With r2SCAN+rVV10, we obtain for TiCoSb(110) [F-43m] on an As2Se3(010) [P2_1/c] substrate an interface separation energy of 1.47 J/m^2, a closest atomic contact across the interface of 2.33 angstrom and a potential step due to the interface dipole of -0.99 eV.
Calculations on I41/a SrMoO4(112) on Fm-3m SnTe(111) with r2SCAN+rVV10 yield an interface separation energy of 0.33 J/m^2, a closest atomic contact across the interface of 2.35 angstrom and a potential step due to the interface dipole of -0.22 eV.
With r2SCAN with HSE06 band edges, we obtain for amorphous HfO2 with a crystalline W3ScN4 overlayer, with 2 interfacial O atoms per nm² (remark: a learned potential made the glass; doubtful) a p-type Schottky barrier height of 3.997 eV.
Calculations on the NiGe/CdSe(0001) interface with r2SCAN yield an interface energy of 1.17 J/m^2.
Calculations on Pt2Te3(0001) [R-3m] on a CaSnF6(01-12) [R-3] substrate with r2SCAN+rVV10 yield a closest atomic contact across the interface of 2.88 angstrom and a potential step due to the interface dipole of 0.55 eV.
Calculations on GaAs/Al0.375Ga0.625As0.625P0.375 on GaAs(110) with HSE06+SOC yield a band offset CBM(Al0.375Ga0.625As0.625P0.375) − CBM(GaAs) of 0.314 eV, a band offset VBM(GaAs) − VBM(Al0.375Ga0.625As0.625P0.375) of 0.343 eV, a theoretical E_g(GaAs) of 1.304 eV and a theoretical E_g(Al0.375Ga0.625As0.625P0.375) of 1.962 eV.
Calculations on BaPd(010) [Cmcm] on a MoSi2(001) [I4/mmm] substrate with r2SCAN+rVV10 yield an interface separation energy of 1.46 J/m^2, a closest atomic contact across the interface of 3.38 angstrom and a V_CPD of -2.39 eV.
Calculations on the NiAs/6H-SiC(000-1) interface with r2SCAN with HSE06 band edges (remark: this method failed its lab check) yield an n-type Schottky barrier height of 1.14 eV and a p-type Schottky barrier height of 1.77 eV.
Calculations on Cmcm TiSi2(021) on Pnma MoO3(100) with r2SCAN+rVV10 yield a closest atomic contact across the interface of 1.64 angstrom and a potential step due to the interface dipole of -1.51 eV.
With r2SCAN+rVV10, we obtain for P4/mmm TiAl(001) on P63/mmc AuSn(10-10) an interface separation energy of 3.56 J/m^2, a closest atomic contact across the interface of 2.77 angstrom and a V_CPD of 0.24 eV.
With r2SCAN, we obtain for Zn dissolved in Co (hcp) at 400 K a grain-boundary segregation free energy ΔG_seg of -0.058 eV, a lowest site segregation energy ΔE_seg of -0.183 eV and a solute misfit volume of 2.614 Å³.
With r2SCAN+rVV10, we obtain for Si3Ge(110) [P-4m2] [diamond structure (100)] on a LaCuOSe(102) [P4/nmm] substrate an interface separation energy of 0.91 J/m^2, a closest atomic contact across the interface of 1.68 angstrom and a potential step due to the interface dipole of 1.51 eV.